Simulation summary

| crystal | symmetry | system | theory | remark | specific surface energy [J/m²] |
|---|---|---|---|---|---|
| rocksalt YSb | Fm-3m, #225 | (001) surface, d_slab = 15.3 Å | PET-OMat-S (machine-learned potential) | - | 0.5 |
| Hf2Si | I4/mcm | (101) surface, 6.0 Å film | LDA | - | 2.5 |
| In1 O3 Sc1 | R3c, #161 | (11-20) surface, d_slab = 8.1 Å | PBEsol | - | 1.4 |
| Ge2 Pd1 Pt1 | Pmn2₁, #31 | (100) surface, d_slab = 5.5 Å | PBE | doubtful: it includes the strain energy of another functional's geometry | 1.2 |
| Pb3S2Se | Imm2 | (100) surface, 4.3 Å film | WC | doubtful: it includes the strain energy of another functional's geometry | 0.3 |
| Rb5H4Cl | I4/mmm | (001) surface, 12.4 Å film | LDA | doubtful: it includes the strain energy of another functional's geometry | 0.1 |
| ordered Hf₀.₅Ti₀.₅Si | Pmc2₁, #26 | (110) surface, d_slab = 9.0 Å | PET-OMAD-S (machine-learned potential) | - | 2.2 |
| Cs1 K1 Te3 | Cmc2₁, #36 | (110) surface, d_slab = 20.8 Å | PW91 | doubtful: it includes the strain energy of another functional's geometry | 0.2 |
| ZrTiSi2 | Pmn21 | (100) surface, 7.4 Å film | PBEsol | - | 2.1 |
| Ta2 V1 | Fmmm, #69 | (001) surface, d_slab = 19.9 Å | PBE | doubtful: it includes the strain energy of another functional's geometry | 2.2 |
| MnP-type PdSi | Pnma, #62 | (001) surface, d_slab = 9.1 Å | SevenNet-l3i5 (machine-learned potential) | - | 1.2 |
| Hf2CO | R-3m | (10-10) surface, 5.6 Å film | PBE | doubtful: it includes the strain energy of another functional's geometry | 2.6 |
| B2 Fe1 Ni1 | Pmn2₁, #31 | (010) surface, d_slab = 5.1 Å | PBEsol | doubtful | 2.8 |
| ReSTe | F-43m | (001) surface, 15.3 Å film | PBE | - | 0.5 |
| Ag1 In1 Te2 | I-42d, #122 | (110) surface, d_slab = 9.1 Å | WC | doubtful: it includes the strain energy of another functional's geometry | 0.3 |
| Fe2 Mn1 | I4/mmm, #139 | (001) surface, d_slab = 5.3 Å | MACE-MPA-0 (machine-learned potential) | - | 2.8 |